{"compound": "Fe3Pt4Cu", "space_group": "P4/mmm, #123", "method": "r2SCAN meta-GGA", "compression modulus [GPa]": 216}
{"compound": "CaPd2Si", "space_group": "Pnma", "method": "r2SCAN meta-GGA", "compression modulus [GPa]": 110}